Simulation summary

Compound & Space group & Method & Remark & Enthalpy of mixing ΔH_mix from the P-3m1 end members SnS2 and NbS2 [meV atom⁻¹] \\
\hline
Nb3SnS8 & #164 & MACE-MPA-0 (machine-learned potential) & doubtful: it includes the strain energy of another functional's geometry & 74.22 \\
NbSn3S8 & #164 & PBEsol & doubtful: it includes the strain energy of another functional's geometry & 70.84 \\